Crystal  Space group  System  Functional  Remark  Surface formation energy [J/m²]
rhombohedral CdCrTe2 (010)  #160  8.9 Å film  DFT (PBE)  doubtful: it includes the strain energy of another functional's geometry  0.22